Within HSE12, RbCuMnTe$_{2}$ in I$\bar{4}$m2 is found to have a largest spin moment on one atom of 4.479 μB.
Within DFT-r2SCAN, HfZrSn2S8 in C2/m (+2.4% biaxial strain in the (001) plane, other dimensions held) (remark: doubtful) is found to have a hole mass (harmonic mean over directions) of 0.504 m_e.
Ag$_{3}$ClI$_{2}$ in Imm2 was studied in DFT (LDA), where its calculated smallest direct gap equals 0.935 eV.
Rh3B2 in Imma was studied in MACE-MPA-0 (machine-learned potential) (remark: without LO-TO splitting), where its highest zone-center phonon frequency equals 661 cm⁻¹.